[TM] Au1 Br1 I5 Na2 Y1 (No. 1): calculated minimum direct band gap = 2.632 eV